First-principles data

* CaLaCd2 in Fm-3m, (110) surface, 5.4 Å film: PET-OMAD-S (machine-learned potential) surface energy γ 0.6 J/m2
* BaCaZr2O6 in Imm2, (100) surface, 5.8 Å film: MACE-MPA-0 (machine-learned potential) surface energy γ 0.8 J/m2
* (11-20) 3R delafossite CuO2Y surface, thickness t = 3.5 Å: MACE-MPA-0 (machine-learned potential) surface energy γ 0.7 J/m2
* (110) sodium iodide surface in #225, thickness t = 11.3 Å: TPSS (remark: doubtful: it includes the strain energy of another functional's geometry) surface energy γ 0.2 J/m2
* InGaAlP3 in P3m1, (11-20) surface, 6.0 Å film: DFT-PBE surface energy γ 0.7 J/m2
* (110) indium monoantimonide-I surface, thickness t = 6.9 Å: vdW-DF-C09 surface energy γ 0.6 J/m2
* (010) N3NbTiZr surface in #44, thickness t = 8.8 Å: MACE-MPA-0 (machine-learned potential) surface energy γ 1.2 J/m2
* (100) theta-aluminum(III) oxide surface, thickness t = 11.6 Å: DFT-PBE surface energy γ 0.6 J/m2; vs measured: Al2O3 (phase not stated): mean surface energy 0.905 J/m² (polycrystal)
* (100) NiPdSi2 surface in #31, thickness t = 5.1 Å: SevenNet-0 (machine-learned potential) surface energy γ 1.0 J/m2
* (010) ottemannite ditin trisulfide surface, thickness t = 5.7 Å: DFT-PBE (remark: doubtful: it includes the strain energy of another functional's geometry) surface energy γ 0.5 J/m2
* (11-20) GaO4ScZn surface in #160, thickness t = 8.2 Å: DFT-PBEsol surface energy γ 1.1 J/m2
* GeSiO4 in P21212, (010) surface, 4.7 Å film: DFT-PBEsol (remark: doubtful: it includes the strain energy of another functional's geometry) surface energy γ 0.6 J/m2
* (110) CNTi2 surface in #123, thickness t = 8.5 Å: DFT-PBEsol surface energy γ 1.6 J/m2
* (010) N4Nb2TiZr surface in #12, thickness t = 4.7 Å: DFT-PBE surface energy γ 2.5 J/m2
* (100) AsBaCdF surface in #129, thickness t = 4.4 Å: DFT-PBEsol surface energy γ 0.6 J/m2
* (100) Co2NiSi6 surface in #71, thickness t = 3.8 Å: DFT-PBE surface energy γ 1.5 J/m2
* (010) Mg5O6Zn surface in #65, thickness t = 6.3 Å: SevenNet-0 (machine-learned potential) surface energy γ 0.9 J/m2
* (110) NbRu2Ta surface in #123, thickness t = 6.4 Å: DFT-PBEsol surface energy γ 2.7 J/m2
* Rb2S3 in Cmc21, (100) surface, 11.3 Å film: PBE+D3(BJ) (remark: doubtful: it includes the strain energy of another functional's geometry) surface energy γ 0.4 J/m2
* (100) AlBi5Ga4 surface in #44, thickness t = 9.0 Å: DFT-PBE (remark: doubtful: it includes the strain energy of another functional's geometry) surface energy γ 0.3 J/m2
* MgTa2O6 in P42/mnm, (001) surface, 9.2 Å film: PET-MAD-S 1.6 (machine-learned potential) surface energy γ 2.2 J/m2
* (11-20) Al2Ga2InSb5 surface in #160, thickness t = 6.7 Å: DFT-PBE surface energy γ 0.5 J/m2
* (100) Hf2N5Zr3 surface in #12, thickness t = 4.6 Å: r2SCAN+SOC (remark: doubtful: it includes the strain energy of another functional's geometry) surface energy γ 2.6 J/m2
* CaBaS2 in R-3m, (11-20) surface, 6.3 Å film: DFT-PBEsol surface energy γ 0.8 J/m2
* (100) HfN6Ti3Zr2 surface in #12, thickness t = 14.0 Å: optB88-vdW (remark: doubtful: it includes the strain energy of another functional's geometry) surface energy γ 2.9 J/m2
* (010) S4SeZn5 surface in #8, thickness t = 3.8 Å: DFT-PBEsol surface energy γ 0.4 J/m2
* (100) FeB-type titanium monosilicide surface, thickness t = 9.6 Å: DFT (LDA) surface energy γ 2.7 J/m2
* (110) LuNiP surface in #216, thickness t = 8.2 Å: PET-OMat-S+D3(BJ) (machine-learned potential) surface energy γ 1.8 J/m2
* (110) β1-NiZn surface, thickness t = 11.3 Å: RPBE (remark: doubtful: it includes the strain energy of another functional's geometry) surface energy γ 1.3 J/m2
* (111) fcc metallic silver surface, thickness t = 4.8 Å: DFT-PBEsol (remark: doubtful: it includes the strain energy of another functional's geometry) surface energy γ 1.0 J/m2; vs measured: Ag (Fm-3m): mean surface energy 1.14 J/m² (crystal-vapour)
* (001) CrB-type calcium monosilicide surface, thickness t = 9.7 Å: DFT-PBE surface energy γ 0.8 J/m2
* (001) C2Hf3N surface in #71, thickness t = 4.9 Å: DFT-PBEsol surface energy γ 4.3 J/m2